Computed values

Calculations on a Ga atom (bonded to 4 O; 3.48 Å from the defect) at interstitial H (charge -1; as H on metal; nearest metals In at 1.9 Å, In at 2.2 Å, Ga at 2.6 Å, Ga at 2.6 Å and Zn at 2.8 Å) in amorphous InGaZnO$_{4}$ with r²SCAN (remark: not checked against measurements; a learned potential made the glass; usually not the lowest form at this charge; without the cell's charged background, about 0.2 eV higher per unit of positive charge; with the core hole its sign may differ) yield an initial-state Ga 1s binding-energy shift (relative to its element's mean in the defect-free film) of 0.14 eV and an initial-state Ga 1s binding-energy shift (relative to the same atom without the defect) of 0.01 eV.